compound, symmetry, method, result
Pb3P4, "P-43m, #215", HSE06, calculated minimum direct band gap 0.506 eV
SnNiPtLa, "R3m, #160", LDA, atomic volume 20 A^3/atom